Calculated properties

GaGeSb2 in R-3m by PET-OMat-S (machine-learned potential) → formation energy 0.10 eV/atom
TiNbMoCu5 in P4/mmm by PET-OMat-S (machine-learned potential) → shear modulus (Hill average) 48.61 GPa, Young's modulus (Hill average) 132.0 GPa, elastic constant C11 195.1 GPa, elastic constant C12 141.0 GPa, elastic constant C13 139.1 GPa, elastic constant C33 168.2 GPa
CuBiZrS4 in Imma by r²SCAN (remark: without LO-TO splitting) → highest zone-center phonon 337 cm-1
K2Ag2ThS4 in C2/m by rev-vdW-DF2 (remark: doubtful: it includes the strain energy of another functional's geometry) → formation energy -1.29 eV/atom
W2IrRh in I4/mmm by GGA-PBEsol → volume 14.6 Å³/atom
SrNiF6 in R-3 by r²SCAN (remark: without LO-TO splitting) → highest zone-center phonon 653 cm-1
TiMnRhGe in F-43m by GGA-PBEsol → volume 12.9 Å³/atom
In3Al4P4Sb3 in R3m by PET-OMat-S (machine-learned potential) → bulk modulus 52 GPa
Cd2MgS3 in P63mc by DFT-LDA → formation energy -0.93 eV/atom
AlPbO3 in P-31m, -0.5% strain applied along the [11-20] axis by LAK → calculated smallest direct gap 0.779 eV
TaZn3 in Pm-3m by vdW-DF3-opt2 → volume 14.6 Å³/atom
BaLa2Co in R3m by HSE → lowest optical phonon at the zone centre (negative if imaginary) 25.58 cm⁻¹
YAlN2 in C2/m by PET-OMAD-S (machine-learned potential) → formation energy -1.43 eV/atom
Ir5CuAl4 in P4/mmm by HSE → density of states within about 0.2 eV of the Fermi level 0.172 states/eV per atom
LiAuH2 in R-3m by optB88-vdW → bulk modulus 41 GPa
kesterite-type Cu2ZnGeTe4, -1% strain applied along the [100] axis by GGA-PBEsol → volume 26.5 Å³/atom
HP1-SiS2, uniaxial ε_[010] = +2.4%, ε⊥ = 0 by rVV10 → lowest optical phonon at the zone centre (negative if imaginary) 77.73 cm⁻¹
CdZn3O4 in R-3m by SCAN (remark: doubtful: it includes the strain energy of another functional's geometry) → formation energy -1.44 eV/atom
MnSc2S2Se2 in P1 by HSE → calculated band gap 2.77 eV
MoP2 in Cmc21, -1.5% strain applied along the [100] axis by r²SCAN → volume 14.6 Å³/atom
La4Ru4Si3Ge in I4mm, at 1.5 GPa by r²SCAN → calculated band gap 0.00 eV
Cd4Se3Te in P3m1 by revPBE0 → calculated smallest direct gap 1.697 eV
KAlSeTe in I212121 by r2SCAN+D4 (remark: doubtful: it includes the strain energy of another functional's geometry) → formation energy -1.08 eV/atom
MgY2SiN4 in I-42m by r2SCAN+D3(BJ)-ATM → static dielectric constant 12.1
WMo3Se7Te in P3m1, external pressure of 4.5 GPa by HSE06+D3(BJ) → calculated smallest direct gap 1.745 eV
Ba2SiGeO6 in P21 by r²SCAN → elastic Debye temperature 335.2 K
Ag2Te2Se in C2/m, [100], [010] shear strain component = +2.4% by HSE → density of states within about 0.2 eV of the Fermi level 0.358 states/eV per atom, energy relative to the unstrained cell 0.286 meV/atom, shear stress 0.152 GPa
Au2GeSe3 in Cc by r²SCAN → mean distance from the Au site to its 4 nearest neighbours 2.679 Å
Mg2BN2Br in C2/c by GGA-PBEsol → lowest optical phonon at the zone centre (negative if imaginary) 58.68 cm⁻¹
Hf4S5Te3 in Pm, -0.8% uniaxial strain along [100] by SCAN → density of states within about 0.4 eV of the Fermi level 0.123 states/eV per atom
α-Bi2Te3, -1.2% strain applied along the [1-100] axis by GFN1-xTB (tight binding) (remark: without LO-TO splitting) → highest zone-center phonon 177 cm-1 [experiment: unstrained Bi2Te3 (R-3m): highest zone-centre phonon 134 cm⁻¹ (single crystal, 298 K, A1g Raman mode, bulk, Raman spectroscopy)]
LaScAuSi2 in I-4m2 by GGA-PBEsol (remark: without LO-TO splitting) → highest zone-center phonon 403 cm-1